Simulation summary

According to r2SCAN meta-GGA, Nb2BP2O10(PO4) (P1) has an ε∞ of 2.90, a lowest Γ-point optical vibrational wavenumber of 58 cm^-1 and a highest zone-centre vibrational frequency including the LO shift of 1248 cm^-1.

At the r2SCAN meta-GGA level, CuBe3BS5 (C2221) shows an average volume per atom of 14.3 Å3/atom.

According to PBEsol, from the optical spectrum, LaAc₂Bi₃Te₂ (I4/mmm, tetragonal) (wavelength: 633, thickness: 10) has a ħω_p (Drude) of 4.21 eV.

According to the Bethe-Salpeter equation (on r²SCAN's bands), Hg₂SnF₆ (P-1, triclinic) has a Bethe-Salpeter binding energy Eb of the first singlet exciton of 1.148 eV, an energy offset ΔE of the lowest optically bright exciton from the lowest singlet state of 0.000 meV, an energy spacing from the lowest singlet exciton (S1) to the first nondark one of 0.000 meV, a total oscillator strength f_tot of the first bright exciton of 3.90 per nm³, a polarization-maximized oscillator strength of the lowest bright excitonic transition of 11.7 per nm³ and an exciton singlet–triplet splitting of 935.8 meV.

According to HSE06 hybrid DFT, ThTiBr₈ (Cm, monoclinic) has a calculated lowest direct bandgap of 3.20 eV.

According to r²SCAN+rVV10, In2MoS2 (R3m) has a hyperbolic window width ΔE of 0.00 eV, a CIELAB chroma of 17, a lightness in CIE L*a*b* colour space of 81, a color coordinate a* of 6, a CIELAB yellow-blue coordinate b* of 15 and a smallest eigenvalue of the plasma frequency tensor of 2.76 eV.

According to linear response in PBEsol, YTaC2 (R-3m) has an electron-phonon coupling constant of 0.27.

At the r²SCAN+rVV10 level, La2CuTe4 (P21/m) shows a spin polarization of the current (negative for minority spin) of 0.0 %, a root-mean-square Fermi speed ⟨v_F²⟩^(1/2) of 12.39 10⁵ m/s, a ħω_p (minimum over directions) of 0.11 eV, a ρλ figure of merit of 64.3 10⁻¹⁶ Ω m², a ρ0λ along the optimal transport axis of 21.5 10⁻¹⁶ Ω m² and a max. plasma freq. of 5.31 eV.

According to r2SCAN meta-GGA, Li₈MgNp₂O₁₂ (P-1, triclinic) has a calculated density of 5.36 g/cm³, a formation energy ΔEcp relative to the most competing phases of 46 meV atom⁻¹ and a crystal binding energy relative to isolated atoms of 4.98 eV per atom.

Experiment gives BCl3 (hexagonal, P63) a density of 1.8 g/cm³ (calculated from crystal structure). At the r²SCAN+rVV10 level, BCl₃ (P6₃/m, hexagonal) shows a calculated density of 1.96 g/cm³, a formation energy ΔEcp relative to the most competing phases of -419 meV atom⁻¹ and a crystal binding energy relative to isolated atoms of 3.73 eV per atom.

In experiments on Rb2O2 (Immm), the density is 3.65 g/cm³ (orthorhombic). According to r²SCAN+rVV10, Rb₂O₂ (Immm, orthorhombic) has a calculated density of 3.92 g/cm³, a formation energy ΔEcp relative to the most competing phases of -96 meV atom⁻¹ and a crystal binding energy relative to isolated atoms of 3.02 eV per atom.

At the r2SCAN meta-GGA level, LaOs₃B₂ (P6/mmm, hexagonal) shows a calculated density of 14.64 g/cm³, a formation energy ΔEcp relative to the most competing phases of 142 meV atom⁻¹, a crystal binding energy relative to isolated atoms of 7.07 eV per atom and a N(EF) of 0.56 per eV per atom.

According to r²SCAN+rVV10, ordered TlI₁.₅Br₀.₅ (Cmcm, orthorhombic) has an E_f of -0.51 eV per atom.

According to r2SCAN meta-GGA, Sc₅Tl₃ (I4/mcm, tetragonal) has a maximum local moment m_max of 0.04 Bohr magnetons, a μ0M of 0.02 T and an absolute value of the spin polarization at EF of 22 %.

According to r²SCAN+rVV10, averaged at 300 K, CrAsS (Pmn2₁, orthorhombic) has an average effective mass of holes of 0.49 m0.

According to r2SCAN meta-GGA, YMg₂Ni (Cmcm, orthorhombic) has an average volume per atom of 21.7 Å3/atom.